First-principles data

Ca4ZrTi3Ge4O20 (P-1); r2SCAN; ΔEf -2.89 eV atom⁻¹